Computed values

vdW-DF3-opt1 gives dolomite CaMgC2O6 (+0.5% uniaxial deformation along [0001]) an energy relative to the unstrained structure of 0.046 meV atom⁻¹ and a σ_uniaxial (tensile > 0) of 0.428 GPa.
r2SCAN meta-GGA predicts that monoclinic As1 Ga3 P1 Sb1 [#8] has a directional harmonic mean hole mass ⟨1/m_h*⟩⁻¹ of 0.125 mₑ, an isotropic shear modulus μ (Hill approximation) of 45.31 GPa, an aggregate Young's modulus Y (VRH) of 111.7 GPa, a Poisson's ratio ν_H in the Hill approximation of 0.232 and a Vickers hardness H_V from an empirical formula of 6.842 GPa.
PET-MAD-S 1.6 (machine-learned potential) gives rhombohedral indium gallium aluminum arsenide InGa5AlAs7 [#160] an isotropic shear modulus μ (Hill approximation) of 37.17 GPa, an aggregate Young's modulus Y (VRH) of 92.95 GPa, an elastic modulus C11 of 117.5 GPa, an elastic modulus C12 of 37.04 GPa, an elastic modulus C13 of 29.91 GPa and an elastic modulus C33 of 129.9 GPa.
DFT (PBEsol) predicts that rhombohedral mercury indium selenide HgIn2Se2 [#166] (remark: doubtful: it relaxed to a cell whose proportions differ from the given one's by over 8%) has a θ_D^el of 127.5 K.
TM predicts that tetragonal TiPt2Cu intermetallic [#139] has a V/N of 14 Å3/atom.
r2SCAN meta-GGA gives tetragonal CaMgZn2In intermetallic [#119] (keeping the CaMgZn2Al lattice) a frequency of the lowest Γ-point optical mode (negative values denote imaginary frequencies) of 98.22 1/cm.
r2SCAN meta-GGA gives trigonal ordered In0.25Al0.75Sb0.25As0.75 [#156] a frequency of the lowest Γ-point optical mode (negative values denote imaginary frequencies) of 40.60 1/cm.
HSE12s predicts that tetragonal barium magnesium rhodium nitride BaMgRh2N2 [#123] (keeping the CaMgRh2N2 lattice) has a frequency of the lowest Γ-point optical mode (negative values denote imaginary frequencies) of -71.03 1/cm.
WC predicts that tetragonal ordered SrMo0.5W0.5O4 [#82] has a directional harmonic mean hole mass ⟨1/m_h*⟩⁻¹ of 2.474 mₑ.
r2SCAN meta-GGA gives monoclinic Bi1 Co1 K3 Mg1 O6 [#5] a highest spin magnetic moment among all atomic sites of 2.671 μ_B.
EV93 predicts that CdGeP2 [P-4m2] has a calculated minimum vertical band gap of 0.192 eV. Experiment gives CdGeP2 (I-42d) a band gap of 1.8 eV (0 K).
DFT (PBEsol) gives tetragonal potassium lithium iridium chloride K2LiIrCl6 [#87] a formation energy of -1.4 eV per atom.
TASK gives triclinic Ga1 O1 P1 S1 Se2 [#1] a CBM effective mass of 1.06 mₑ.
r2SCAN meta-GGA gives rhombohedral sodium silver bromide NaAgBr6 [#148] a V/N of 29 Å3/atom.
PET-OMat-S (machine-learned potential) predicts that monoclinic ordered Mg1.5Cd0.5Rh2Ge [#8] has a B_0 of 97 GPa.
DFT-LDA gives K2CdBr2Cl2 [C2/m] (-1.5% biaxial strain in the (001) plane) a calculated minimum vertical band gap of 3.198 eV.
r2SCAN meta-GGA predicts that hexagonal Ag5In intermetallic [#189] has a frequency of the lowest Γ-point optical mode (negative values denote imaginary frequencies) of 65.06 1/cm.
PET-OMat-S (machine-learned potential) predicts that CdHgTl2Cl2 [P-4m2] has a V/N of 32 Å3/atom.
HSE06 hybrid DFT predicts that BaMn2P2O [P4/mmm] has a magnetization M of 0.0 μ_B/atom.
WC predicts that hexagonal vanadium silver copper carbide V4AgCuC2 [#187] has a V/N of 12 Å3/atom.
r2SCAN meta-GGA predicts that tetragonal Br1 I5 Mn1 Na2 [#107] has a magnetization M of 0.3 μ_B/atom.
PBEsol+DMFT predicts that RuSi [Pnma] has a largest persistent d-electron local moment in the paramagnet of 0.117 μ_B, a maximum instantaneous local moment of a d shell of 1.436 μ_B and a quasiparticle mass renormalization of 1.148.
r2SCAN meta-GGA predicts that CaO [P63/mmc] (+1.5% biaxial strain in the (0001) plane, other dimensions held) has a frequency of the lowest Γ-point optical mode (negative values denote imaginary frequencies) of 173.8 1/cm, a mean electronic dielectric constant ε_∞ of 3.581, a directionally averaged long-wavelength refractive index of 1.892 and an optical anisotropy Δn (n_e − n_o) of 0.020. When unstrained CaO (NaCl type, Fm-3m) is measured, the electronic permittivity is 3.28. When unstrained CaO (lime, cubic, Fm-3m) is measured, the refractive index is 1.837 (at 589 nm).
HSE12s gives orthorhombic C4 Si3 W1 [#38] (-4.5% biaxial strain in (001), no Poisson relaxation) a calculated energy band gap of 0.0 eV.
DFT (PBEsol) gives tetragonal AgCuAl6 intermetallic [#123] a frequency of the lowest Γ-point optical mode (negative values denote imaginary frequencies) of 79.73 1/cm.
r2SCAN meta-GGA gives cubic TiNb2Mo intermetallic [#225] a V/N of 17 Å3/atom.
vdW-DF predicts that orthorhombic Ti3In intermetallic [#59] (remark: doubtful: it includes the strain energy of another functional's geometry) has an energy relative to the Pm-3m phase of -10.59 meV atom⁻¹.
DD-RSH-CAM gives Cs2SeI4 [I4/mmm] (-1.5% biaxial strain in the (001) plane) a calculated energy band gap of 3.5 eV.
DFT-LDA gives hexagonal lithium barium phosphide LiBaP [#194] a formation energy of -1.0 eV per atom.
TASK predicts that cubic cesium rubidium mercury telluride CsRbHgTe [#216] (remark: doubtful) has a directional harmonic mean hole mass ⟨1/m_h*⟩⁻¹ of 1.317 mₑ.
rev-vdW-DF2 predicts that triclinic Cl2 Pt1 Te1 [#2] (remark: doubtful) has a CBM effective mass of 0.41 mₑ.
CHGNet 0.3.0 (machine-learned potential) gives scheelite strontium tungstate [#88] a V/N of 15 Å3/atom.